DFT results

At the WC level, HfWTe4 in P2/m shows a DOS within ~0.2 eV of EF of 0.614 states/eV per atom. According to WC, WRu3N4 in P-3m1 has a DOS within ~0.2 eV of EF of 0.976 states/eV per atom.